Computed values

crystal, space group, case, theory, remark, work function [eV]
WIr2Al, -, "(110) film, about 10 Å thick, with Ni for the outermost Al", DFT (PBEsol), -, 5.09
tetragonal antiperovskite Li2HOCl, -, "nanosheet, 5 ML", r2SCAN+D3(BJ), doubtful, 8.88
V2CrCo (110), P4/mmm, 4.1 Å thin film, DFT (r2SCAN), doubtful, 4.41
NiHfAs2, -, "(100) film, about 10 Å thick (on the ordered crystal's own axes), with Bi for the outermost As", DFT (LDA), -, 4.15
Ti4TaN4 (100), I4/m, 10.0 Å thin film, WC, -, 2.66
Y4PdZn2Al, R-3m, "(10-10) surface, 7.2 Å film", DFT (PBEsol), -, 3.29
Rh5Zn4Si (110), P4/mmm, 6.2 Å thin film, hybrid DFT (HSE06), -, 4.84
praseodymium oxytelluride (Pr2O2Te), I4/mmm, "(100)-oriented surface, 5.9 Å thin film", PBEsol+SOC, -, 3.16
RhNiAl2 (110), Fm-3m, 16.6 Å thin film, hybrid DFT (HSE06), -, 4.92
LaPtI, -, "S_I defect in a sheet, 1 of 8 replaced", DFT (r2SCAN), doubtful, 4.87
Mg5In2Ga (100), I4/mmm, 11.1 Å thin film, DFT (r2SCAN), -, 3.85
Hf3C2 (11-20), R-3m, 8.2 Å thin film, hybrid DFT (HSE06), -, 3.20
Zr3Ru2Si4 (010), C2/m, 6.0 Å thin film, DFT (r2SCAN), -, 4.26
SnGeTe3, -, "In substituting for Ge in a sheet, 1 in 6", DFT (PBEsol), -, 4.83
LaPd2Sn2, C2/m, "(110) surface, 13.0 Å film", vdW-DF-C09, -, 4.34
HfNbAg, P4/nmm, "(100) surface, 6.8 Å film", DFT (PBEsol), -, 3.77
Hf2AsP (11-20), R3m, 5.5 Å thin film, mBEEF, -, 4.31
BaPdSn3 (100), I4mm, 9.8 Å thin film, DFT (r2SCAN), -, 3.76
Mg6MnGa2, -, "slab model of the (10-10) surface, thickness t ≈ 14 Å (ordered-cell indices)", DFT (LDA), not the ground state, 4.04
Ni3InAl2, -, "slab model of the (110) surface, ~8 Å thick, indexed on the ordered crystal's axes, outermost Al replaced by Mg", DFT (PBEsol), -, 4.18
BaCu4P2 (110), C2/m, 7.6 Å thin film, hybrid DFT (HSE06), -, 4.56
Hf2Pd2Au (110), Cmcm, 9.3 Å thin film, DFT (PBEsol), -, 3.83
Ti4InGeC2 (11-20), P-6m2, 4.6 Å thin film, r2SCAN+SOC, -, 3.59
Nb3V3Pt2 (10-10), R32, 8.1 Å thin film, DFT (PBEsol), -, 4.20
Au3Sn2Bi (100), P21/m, 14.4 Å thin film, DFT (PBEsol), -, 4.26
trichromium dicarbide (Cr3C2), Cmcm, "(110)-oriented surface, 8.0 Å thin film", DFT (r2SCAN), -, 4.31
CaHg2 (11-20), P6/mmm, 9.8 Å thin film, HSEsol, -, 3.88
Cr8Rh (101), I4/mmm, 8.1 Å thin film, OFR2, -, 3.99
ScHCl, R-3m, "sheet, 3 layers", DFT (LDA), -, 4.12
ZrRuSb, F-43m, "(110) surface, 15.5 Å film", DFT (LDA), -, 4.22
Co2Pt (110), I4/mmm, 3.7 Å thin film, hybrid DFT (HSE06), -, 4.84
PdAu (100), Pmma, 4.7 Å thin film, optB88-vdW, -, 5.70